GFN1-xTB (tight binding) gives trigonal InGaAl4P6 in P3m1 (remark: doubtful: the cell and its end members may not have kept one structure) a GaAl2P3–InAl2P3 mixing energy (P3m1 endmembers as reference) of -17.03 meV atom⁻¹.
PET-MAD-S 1.6 (machine-learned potential) gives hexagonal ordered Hg0.5Zn0.5Se in P6_3mc a volume per atom of 26.1 Å^3/atom.
PBEsol gives tetragonal ordered Al0.5Ga0.5As in P4/mmm a mean density of states in a window of roughly ±0.4 eV centred on EF of 0.443 states/eV per atom and an AlAs–GaAs mixing energy (Fm-3m endmembers as reference) of 4.503 meV atom⁻¹.
PBEsol predicts that Si substituting for B (site 6 of 8) in B8N7P in Pm (12.5% Si) has a mean density of states in a window of roughly ±0.4 eV centred on EF of 0.086 states/eV per atom.